DFT results

Task: estimate the r2SCAN+U+rVV10 result for CrUBr6 (C2/m).
Answer: NN Cr–Br separation 2.56 Å and NN U–Br separation 2.71 Å

Q: What does DFT (r2SCAN) give for triclinic Cs<sub>2</sub>Pd(NO<sub>2</sub>)<sub>2</sub>Cl<sub>2</sub> (P-1)?
A: The NN N–O separation is 1.23 Å, the NN Pd–N separation is 2.01 Å, the NN Pd–Cl separation is 2.35 Å and the NN Cs–O separation is 3.13 Å.

Task: estimate the r2SCAN+U+rVV10 result for monoclinic Tl<sub>2</sub>Ni(SeO<sub>3</sub>)<sub>2</sub> (C2/m).
Answer: NN Se–O separation 1.69 Å, NN Ni–O separation 1.97 Å and NN Tl–O separation 2.48 Å

Task: estimate the DFT (r2SCAN) result for rhombohedral ordered Zr<sub>0.5</sub>Ti<sub>0.5</sub>C (R-3m).
Answer: NN Ti–C separation 2.22 Å and NN Zr–C separation 2.31 Å

Q: What does DFT (r2SCAN) give for monoclinic Cs<sub>2</sub>YCu<sub>3</sub>F<sub>12</sub> (C2/m)?
A: The NN Cu–F separation is 1.90 Å, the NN Y–F separation is 2.13 Å and the NN Cs–F separation is 3.01 Å.

Q: What does r2SCAN+rVV10 give for monoclinic C<sub>3</sub>H<sub>9</sub>Br<sub>3</sub>P<sub>2</sub> (P2<sub>1</sub>/c)?
A: The NN C–H separation is 1.09 Å, the NN C–P separation is 1.79 Å, the NN P–Br separation is 2.29 Å and the first-neighbor distance r(P–P) is 2.29 Å.

Task: estimate the DFT (r2SCAN) result for orthorhombic V<sub>2</sub>Fe<sub>2</sub>Co (Cmcm).
Answer: NN Fe–Co separation 2.48 Å and NN V–Fe separation 2.48 Å

Q: What does r2SCAN+U give for monoclinic Na<sub>2</sub>MnO<sub>2</sub> (C2/c)?
A: The NN Mn–O separation is 2.04 Å and the NN Na–O separation is 2.21 Å.

Q: What does DFT (r2SCAN) give for orthorhombic LiBa<sub>2</sub>Ge<sub>3</sub> (Fddd)?
A: The first-neighbor distance r(Ge–Ge) is 2.51 Å, the NN Li–Ge separation is 2.62 Å and the NN Ba–Ge separation is 3.42 Å.

Task: estimate the r2SCAN+rVV10 result for triclinic NbP<sub>2</sub>Se<sub>6</sub> (P1).
Answer: NN P–Se separation 2.17 Å and NN Nb–Se separation 2.55 Å

Q: What does DFT (r2SCAN) give for hexagonal U<sub>3</sub>Ru<sub>4</sub>Al<sub>12</sub> (P6<sub>3</sub>/mmc)?
A: The NN Ru–Al separation is 2.36 Å and the NN U–Al separation is 3.01 Å.

Q: What does DFT (r2SCAN) give for hexagonal Ba<sub>2</sub>AuGe<sub>3</sub> (P-6m2)?
A: The NN Au–Ge separation is 2.58 Å, the first-neighbor distance r(Ge–Ge) is 2.58 Å and the NN Ba–Au separation is 3.53 Å.